Computed values

Task: estimate the r2SCAN+rVV10 result for a surface W atom (bonded to 10 W, and to 2 C and Pt of the adsorbate; 0.1 Å above the adsorbate-free surface's top heavy atom) beside intact adsorbed Pt(MeCp)Me3 on clean W(110) surface (coverage = 0.88/nm2) (remark: partly dissociated, with a bond stretched by over 18%; at best metastable, as a reacted form is lower).
Answer: W-W bond length (min) 2.75 angstrom, longest W-W bond distance 3.28 angstrom, shortest W(surface)–C(adsorbate) bond length 2.34 angstrom, max. W-C bond length (substrate-adsorbate) 2.53 angstrom and r(W_surf–Pt_ads) 2.60 angstrom